Calculated properties

CH3CH2CH2CH2 adsorbate on Rh(100) by optB88-vdW//rev-vdW-DF2 (remark: the same calculation in rev-vdW-DF2 missed its lab check) => formation energy (against CH4(g) and H2(g)) 1.84 eV
OCHCH2CO adsorbate on Ir(100) by RPBE//rev-vdW-DF2 (remark: the same calculation in rev-vdW-DF2 missed its lab check) => formation energy (against H2O(g), CH4(g) and H2(g)) 4.65 eV